Simulation summary

O-deficient site (V_O) with added H close to the a-Al2O3/a-InGa3Zn2O8 interface, a-Al2O3 side of interface 1, d = 1.2 Å by r2SCAN (remark: one site in one model; shallow levels aren't counted; the passivant doesn't stay bonded at the defect; includes a wider rearrangement of the stack; its depth differs with its charge) → stable charge state across the a-InGa3Zn2O8 band gap 3 e
Hf substituting for Ga near the a-HfO2/a-InGa3Zn2O8 interface, a-InGa3Zn2O8 side of interface 1, d = 2.8 Å by HSE06 (remark: one site in one model; shallow levels aren't counted; includes a wider rearrangement of the stack) → stable charge state across the a-InGa3Zn2O8 band gap 1 e